According to LDA, monoclinic ordered SnGe₂PbSe₀.₅S₃.₅ (space group Cm) (remark: doubtful: it includes the strain energy of another functional's geometry) has an excess enthalpy over a mechanical mixture of Pm SnPbGe₂Se₄ and Pm SnPbGe₂S₄ of 7.967 meV/atom.